DFT results

DFT (LDA) predicts that ZrSe3 [P21/m] has a density of states within about 0.4 eV of the Fermi energy of 0.098 states/eV per atom. DFT-PBEsol predicts that a (010) slab of Pt2Mo-type VNi2 (5.3 Å thick film) has a work function Φ of 4.6 eV. DFT-PBEsol gives a (11-20) slab of Co2AsI [P-6m2, No. 187] (7.2 Å thick film) an average nearest-neighbour interatomic distance of 2.367 Å, a slab thickness between the outermost nuclei of 6.113 Å and a smallest interatomic separation of 2.257 Å. MS2 gives a (0001) slab of beta-Si3N4 [P6_3/m, No. 176] (5.9 Å thick film) an E_vac − E_CBM of 3.7 eV. Experimentally, Si3N4 (amorphous) has an electron affinity of 2.1 eV.